DFT results

compound & system & theory & remark & result \\
\hline
non-crystalline In–Ga–Zn oxide with [In]:[Ga]:[Zn] = 1:1:2 & O atom (bonded to 1 In, 1 Ga and 2 Zn; to 1 In, 1 Ga and 1 Zn without the defect; 2.76 Å from the defect) at interstitial H (charge -1; as H on metal; nearest metals Zn at 1.7 Å, In at 2.0 Å, Zn at 2.5 Å, Ga at 3.1 Å and Zn at 3.1 Å) & LAK on r²SCAN geometries & such values missed their lab check; a learned potential made the glass; usually not the lowest form at this charge & C_Q(¹⁷O) -2.20 MHz \\
amorphous InGaZnO$_{4}$ quenched at 270 K/ps & O atom (bonded to 1 In and 2 Ga; to 1 In, 2 Ga and 1 Zn without the defect; 1.71 Å from the defect) at interstitial H (charge -1; as a hydroxyl; nearest metals Zn at 2.1 Å, Ga at 2.3 Å, Ga at 2.5 Å, In at 2.9 Å and In at 3.2 Å) & r2SCAN meta-GGA & such values missed their lab check; a learned potential made the glass; metals trap two of the electrons, and in HSE06 such forms are almost never as stable as charge +1; includes a lasting rearrangement of the glass; the sign means little, as η is near 1 & C_Q(¹⁷O) -3.87 MHz; quadrupolar asymmetry parameter η$_{Q}$ 0.91 \\
a-Ga$_{2}$O$_{3}$ & O atom (bonded to 3 Ga; 1.99 Å from the defect) at interstitial H (charge +1; as a hydroxyl; nearest metals Ga at 2.5 Å, Ga at 2.7 Å, Ga at 2.8 Å, Ga at 2.8 Å and Ga at 2.8 Å) & LAK on r²SCAN geometries & such values missed their lab check; a learned potential made the glass & C_Q(¹⁷O) 3.95 MHz \\
non-crystalline In–Ga–Zn oxide with [In]:[Ga]:[Zn] = 1:1:4 & O atom (bonded to 2 Ga and 1 Zn; 2.84 Å from the defect) at interstitial H (charge -1; as a hydroxyl; nearest metals Zn at 2.5 Å, In at 2.5 Å, Zn at 2.6 Å, Zn at 2.6 Å and In at 2.7 Å) & HSE06 on r²SCAN geometries & such values missed their lab check; a learned potential made the glass; it may ionize in a larger cell; metals trap two of the electrons, and in HSE06 such forms are almost never as stable as charge +1; includes a lasting rearrangement of the glass & C_Q(¹⁷O) 5.67 MHz \\
non-crystalline In–Ga–Zn oxide with [In]:[Ga]:[Zn] = 2:2:1 & O atom (bonded to 3 In; 3.83 Å from the defect) at interstitial H (charge -1; as H on metal; nearest metals In at 1.9 Å, In at 2.0 Å, Ga at 2.6 Å, Ga at 3.1 Å and In at 3.1 Å) & HSE06 on r²SCAN geometries & such values missed their lab check; a learned potential made the glass; usually not the lowest form at this charge & C_Q(¹⁷O) 3.63 MHz \\
non-crystalline In–Ga–Zn oxide with [In]:[Ga]:[Zn] = 4:2:3 & O atom (bonded to 1 Ga and 2 Zn; 2.65 Å from the defect) at interstitial H (charge -1; as H on metal; nearest metals Zn at 1.7 Å, In at 2.0 Å, Zn at 2.4 Å, Ga at 3.2 Å and In at 3.2 Å) & HSE06 on r²SCAN geometries & such values missed their lab check; a learned potential made the glass; usually not the lowest form at this charge; the sign means little, as η is near 1 & C_Q(¹⁷O) 5.03 MHz \\
amorphous In-Ga-Zn oxide (In:Ga:Zn = 2:1:1) & O atom (bonded to 2 Ga and 2 Zn; 2.69 Å from the defect) at an O vacancy (charge 0; the missing O was bonded to 1 In and 2 Ga; nearest metals In at 1.5 Å, Ga at 1.7 Å, Ga at 2.8 Å, Zn at 3.2 Å and Zn at 3.3 Å) & HSE06 on r²SCAN geometries & such values missed their lab check; a learned potential made the glass & C_Q(¹⁷O) -4.26 MHz \\
non-crystalline In–Ga–Zn oxide with [In]:[Ga]:[Zn] = 3:1:2 & O atom (bonded to 2 In and 1 Zn; 3.15 Å from the defect) at an O vacancy (charge +2; the missing O was bonded to 1 In, 1 Ga and 2 Zn; nearest metals Zn at 2.3 Å, In at 2.7 Å, Zn at 2.7 Å, Ga at 2.9 Å and Ga at 3.3 Å) & LAK on r²SCAN geometries & such values missed their lab check; a learned potential made the glass & C_Q(¹⁷O) 4.29 MHz \\
amorphous ternary oxide containing gallium and zinc in a mole ratio of 1 to 1 & O atom (bonded to 2 Ga and 1 Zn at 1.83 to 2.05 Å) (the lower in coupling of 2 such), defect-free, melt-quenched sample 1 & LAK on r²SCAN geometries & such values missed their lab check; a learned potential made the glass & C_Q(¹⁷O) 4.57 MHz \\
amorphous In-Ga-Zn oxide (In:Ga:Zn = 4:1:1) & O atom (bonded to 2 In and 1 Zn; 3.72 Å from the defect) at interstitial H (charge +1; as a hydroxyl; nearest metals Zn at 2.4 Å, In at 2.5 Å, In at 2.6 Å, In at 2.7 Å and In at 2.7 Å) & r2SCAN meta-GGA & such values missed their lab check; a learned potential made the glass & C_Q(¹⁷O) 4.44 MHz; quadrupolar asymmetry parameter η$_{Q}$ 0.26 \\
amorphous ternary oxide containing indium and zinc in a mole ratio of 1 to 5 & O atom (bonded to 1 In and 3 Zn; 3.64 Å from the defect) at an O vacancy (charge +2; the missing O was bonded to 4 Zn; nearest metals Zn at 2.0 Å, Zn at 2.4 Å, Zn at 2.4 Å, Zn at 2.5 Å and Zn at 3.2 Å) & LAK on r²SCAN geometries & such values missed their lab check; a learned potential made the glass; includes a lasting rearrangement of the glass & C_Q(¹⁷O) -1.52 MHz \\
amorphous In2O3 & O atom (bonded to 4 In at 2.08 to 2.21 Å), defect-free, quenched sample 3 & LAK on r²SCAN geometries & such values missed their lab check; a learned potential made the glass & C_Q(¹⁷O) -1.53 MHz \\
amorphous ternary oxide containing indium and gallium in a mole ratio of 1 to 2 & O atom (bonded to 1 In and 2 Ga at 1.82 to 2.08 Å), defect-free, melt-quenched sample 2 & HSE06 on r²SCAN geometries & such values missed their lab check; a learned potential made the glass & C_Q(¹⁷O) 5.02 MHz \\
amorphous ternary oxide containing gallium and zinc in a mole ratio of 2 to 1 & O atom (bonded to 3 Ga; 2.83 Å from the defect) at an O vacancy holding two H (charge 0; as two H on metals; the missing O was bonded to 3 Ga; nearest metals Ga at 1.9 Å, Ga at 2.0 Å, Ga at 2.4 Å, Ga at 3.3 Å and Ga at 3.4 Å) & LAK on r²SCAN geometries & such values missed their lab check; a learned potential made the glass & C_Q(¹⁷O) 5.55 MHz \\
non-crystalline In–Ga–Zn oxide with [In]:[Ga]:[Zn] = 1:4:1 & O atom (bonded to 3 Ga; 2.68 Å from the defect) at interstitial H (charge -1; as H on metal; nearest metals Ga at 1.6 Å, Ga at 1.7 Å, Ga at 2.9 Å, Ga at 3.1 Å and Ga at 3.2 Å) & LAK on r²SCAN geometries & such values missed their lab check; a learned potential made the glass; usually not the lowest form at this charge & C_Q(¹⁷O) 4.54 MHz \\
amorphous ternary oxide containing indium and zinc in a mole ratio of 1 to 3 & O atom (bonded to 2 In and 2 Zn; 3.97 Å from the defect) at interstitial H (charge +1; as a hydroxyl; nearest metals Zn at 2.4 Å, Zn at 2.5 Å, Zn at 2.5 Å, Zn at 2.5 Å and In at 2.6 Å) & r2SCAN meta-GGA & such values missed their lab check; a learned potential made the glass & C_Q(¹⁷O) -1.49 MHz; quadrupolar asymmetry parameter η$_{Q}$ 0.83 \\
non-crystalline In–Ga–Zn oxide with [In]:[Ga]:[Zn] = 1:2:1 & O atom (bonded to 1 In and 2 Ga; 2.77 Å from the defect) at an O vacancy holding one H (charge -1; as H on metal; the missing O was bonded to 1 In and 2 Ga; nearest metals Ga at 1.9 Å, In at 2.5 Å, Ga at 2.7 Å, In at 3.0 Å and In at 3.6 Å) & r2SCAN meta-GGA & such values missed their lab check; a learned potential made the glass; metals trap two of the electrons, and in HSE06 such forms are almost never as stable as charge +1; includes a lasting rearrangement of the glass & C_Q(¹⁷O) 4.73 MHz; quadrupolar asymmetry parameter η$_{Q}$ 0.67 \\
amorphous ternary oxide containing indium and zinc in a mole ratio of 1 to 1 & O atom (neighbours In at 2.09 Å (which has 4 O), In at 2.12 Å (5 O), In at 2.19 Å (6 O), Zn at 2.30 Å (5 O); 2.5 Å from the defect) at interstitial H (charge -1; as H on metal; nearest metals In at 2.0 Å, In at 2.0 Å, Zn at 2.8 Å, In at 2.9 Å and In at 3.8 Å) & HSE06 on r²SCAN geometries & such values missed their lab check; a learned potential made the glass; usually not the lowest form at this charge & C_Q(¹⁷O) 3.50 MHz; quadrupolar asymmetry parameter η$_{Q}$ 0.25 \\
non-crystalline In–Ga–Zn oxide with [In]:[Ga]:[Zn] = 1:3:2 & O atom (bonded to 1 In, 1 Ga and 2 Zn at 1.88 to 2.21 Å), defect-free, melt-quenched sample 7 & r2SCAN meta-GGA & such values missed their lab check; a learned potential made the glass & C_Q(¹⁷O) -2.24 MHz; quadrupolar asymmetry parameter η$_{Q}$ 0.60 \\
amorphous In-Ga-Zn oxide (In:Ga:Zn = 5:1:6) & O atom (bonded to 2 In and 2 Zn; 2.41 Å from the defect) at interstitial H (charge +1; as a hydroxyl; nearest metals Zn at 2.4 Å, Zn at 2.6 Å, In at 2.7 Å, In at 2.9 Å and Zn at 3.0 Å) & LAK on r²SCAN geometries & such values missed their lab check; a learned potential made the glass & C_Q(¹⁷O) -3.85 MHz \\
non-crystalline In–Ga–Zn oxide with [In]:[Ga]:[Zn] = 2:1:2 & O atom (bonded to 1 In, 1 Ga and 1 Zn; to 1 In, 2 Ga and 1 Zn without the defect; 1.58 Å from the defect) at an O vacancy holding two H (charge +2; as one H on metal and a hydroxyl; the missing O was bonded to 2 In, 1 Ga and 1 Zn; nearest metals Zn at 1.9 Å, In at 2.2 Å, Ga at 2.4 Å, In at 2.6 Å and Zn at 3.2 Å) & HSE06 on r²SCAN geometries & such values missed their lab check; a learned potential made the glass & C_Q(¹⁷O) -3.70 MHz \\
non-crystalline In–Ga–Zn oxide with [In]:[Ga]:[Zn] = 1:3:6 & O atom (bonded to 3 Ga; 2.35 Å from the defect) at interstitial H (charge -1; as H on metal; nearest metals Ga at 1.7 Å, Zn at 1.8 Å, Ga at 2.2 Å, Ga at 2.6 Å and In at 3.5 Å) & LAK on r²SCAN geometries & such values missed their lab check; a learned potential made the glass; usually not the lowest form at this charge & C_Q(¹⁷O) 4.35 MHz \\
amorphous ternary oxide containing indium and gallium in a mole ratio of 1 to 5 & O atom (bonded to 2 In and 1 Ga; to 2 In and 2 Ga without the defect; 3.13 Å from the defect) at interstitial H (charge -1; as H on metal; nearest metals Ga at 1.7 Å, Ga at 1.8 Å, Ga at 2.3 Å, Ga at 2.8 Å and In at 3.3 Å) & LAK on r²SCAN geometries & such values missed their lab check; a learned potential made the glass; usually not the lowest form at this charge & C_Q(¹⁷O) 4.04 MHz \\
amorphous Ga-Zn oxide (Ga:Zn = 5:1) & O atom (bonded to 3 Ga; 3.44 Å from the defect) at an O vacancy holding one H (charge -1; as H on metal; the missing O was bonded to 3 Ga; nearest metals Ga at 1.6 Å, Ga at 1.8 Å, Ga at 2.1 Å, Ga at 3.4 Å and Ga at 3.4 Å) & r2SCAN meta-GGA & such values missed their lab check; a learned potential made the glass; metals trap two of the electrons, and in HSE06 such forms are almost never as stable as charge +1 & C_Q(¹⁷O) 5.95 MHz; quadrupolar asymmetry parameter η$_{Q}$ 0.34 \\